Computed values

A substitutional boron impurity at the bismuth site (BBi) in BiSbTe3 [P2/m] (alloy with ordered site occupancies) was studied in DD-RSH-CAM, where its nearest-neighbor B-Te distance (charge state 0) equals 2.18 angstrom and its B off-site displacement, q = 0 equals 1.24 angstrom.